MgZr2Rh (P4mm, #99), external pressure of 6 GPa | LAK | calculated band gap: 0.00 eV
Ba2Cd3Ge (R-3m, #166) | DFT-HSE06 | atomic volume: 28.9 Å^3/atom
ordered Ge0.25Si0.75 (P3m1, #156) | DFT-PBEsol (remark: doubtful: two programs disagree under PBEsol) | lattice contribution to the c-axis thermal conductivity at 300 K: 47.65 W m⁻¹ K⁻¹ [expt.: Ge0.25Si0.75 (alloy, amorphous): thermal conductivity = 0.76 W/(m K) (298 K, sputtered film, out-of-plane)]
CdMnP (P4/nmm, #129) | DFT-HSE06 | net magnetic moment μ: 1.37 μB/atom
AgCuIn (I4mm, #107), -3% (100) biaxial strain | DFT-HSE06 | average DOS within approximately ±0.2 eV of the Fermi level: 0.216 states/eV per atom | avg. Fermi velocity vF: 13.29 10⁵ m/s | E(ε) − E(0): 7.634 meV atom⁻¹ | average in-plane stress (σxx + σyy)/2 (tensile > 0): -1.977 GPa
InGaBAs3 (Cm, #8) | DFT-HSE06 (remark: doubtful: it includes the strain energy of another functional's geometry) | E_f: -0.15 eV per atom
In2PBi (P3m1, #156) | DFT-PBEsol | E_f: 0.02 eV per atom
TaSnSe2 (P-6m2, #187) | DFT-r2SCAN | average DOS within approximately ±0.2 eV of the Fermi level: 0.395 states/eV per atom | avg. Fermi velocity vF: 5.452 10⁵ m/s
ordered Sc2Se1.75S1.25 (C2, #5) | PET-MAD-S 1.6 (machine-learned potential) | shear modulus (VRH average): 38.19 GPa | isotropic Young's modulus in the Voigt–Reuss–Hill (VRH) scheme: 92.15 GPa | max. Γ phonon freq. (computed cell): 330.8 1/cm | mixing energy relative to Sc2S3 and Sc2Se3 in the Fddd structure: 7.754 meV atom⁻¹ | VRH Poisson's ratio: 0.206 | polycrystalline longitudinal sound velocity: 5.162 km s⁻¹
CaN2Cl2 (C2/m, #12), +1.6% (001) biaxial strain | HSE06+D3 | atomic volume: 27.0 Å^3/atom
RbNa2As (Fm-3m, #225) | PET-MAD-S 1.6 (machine-learned potential) | atomic volume: 26.5 Å^3/atom
TiCoAuGa (I-4m2, #119), external pressure of 4 GPa | DFT-PBEsol | lowest zone-center optical phonon frequency (negative if imaginary): 125.9 1/cm
ordered Na0.5Cs0.5CaCl3 (R3, #146), in the unit cell of NaSr2CsCl6 | DFT-HSE06 | calculated direct band gap: 6.300 eV
SrPd2GeP (I4mm) | DFT-PBEsol | average DOS within approximately ±0.2 eV of the Fermi level: 0.453 states/eV per atom | shear modulus (VRH average): 45.52 GPa | isotropic Young's modulus in the Voigt–Reuss–Hill (VRH) scheme: 118.9 GPa | elastic stiffness constant C11: 173.4 GPa | elastic stiffness constant C12: 47.64 GPa | elastic stiffness constant C13: 79.78 GPa
zirconium ditelluride (P21/m, #11) | DFT-HSE06 | calculated band gap: 0.52 eV
Al4N3P (Cm) | AM05 | calculated band gap: 0.30 eV
TaTiNbAu (P4mm), on the lattice of HfTiNbAu | rSCAN | average DOS within approximately ±0.2 eV of the Fermi level: 0.917 states/eV per atom | avg. Fermi velocity vF: 3.533 10⁵ m/s
BaMgAg2Si (I-4m2, #119) | N12 | atomic volume: 22.9 Å^3/atom
Y2AuCu (P4/mmm, #123) | DFT-PBEsol | average DOS within approximately ±0.2 eV of the Fermi level: 0.589 states/eV per atom | avg. Fermi velocity vF: 5.410 10⁵ m/s | shear modulus (VRH average): 35.81 GPa | isotropic Young's modulus in the Voigt–Reuss–Hill (VRH) scheme: 94.63 GPa | elastic stiffness constant C11: 137.3 GPa | elastic stiffness constant C12: 58.71 GPa
WV2S6 (R-3) | vdW-DF | atomic volume: 19.4 Å^3/atom
BaAgO2 (P4/mmm) | DFT-r2SCAN | lowest zone-center optical phonon frequency (negative if imaginary): 97.39 1/cm
RbCdBiI6 (P312, #149), external pressure of 4.5 GPa | DD-PBE0 | calculated band gap: 3.72 eV
Sb2SO6 (C2/c, #15), -2.25% (010) biaxial strain | PET-MAD-S 1.6 (machine-learned potential) | atomic volume: 13.9 Å^3/atom
AgBiF4 (I41/amd) | r2SCAN+SOC | E_f: -2.02 eV per atom
ordered MgSn0.5Si0.5N2 (I-42m, #121), -4.5% [100] uniaxial strain | DFT-r2SCAN | static relative permittivity: 8.9
Y2ZrC3 (C2/m, #12) | DFT-HSE06 | calculated band gap: 0.00 eV
Na2CsNbO4 (I-42m, #121), under biaxial strain of -3% in the (001) plane, other dimensions fixed | DFT-HSE06 (remark: without LO-TO splitting) | maximum zone-center phonon frequency (no LO-TO splitting): 845 1/cm
Cr8Al3B (P422, #89), in the unit cell of W8Al3B | DFT-HSE06 | average DOS within approximately ±0.4 eV of the Fermi level: 0.438 states/eV per atom
Sn3Si7 (I-4m2), at 1.5 GPa | DFT (LDA) | average DOS within approximately ±0.2 eV of the Fermi level: 0.148 states/eV per atom
GeSnO3 (R-3c, #167) | MACE-MPA-0 (machine-learned potential) | E_f: -1.32 eV per atom
In2Al2N3Sb (Cm, #8) | DFT-r2SCAN | lowest zone-center optical phonon frequency (negative if imaginary): 77.48 1/cm
MgBe2F6 (P-31m, #162) | DFT-r2SCAN | atomic volume: 8.5 Å^3/atom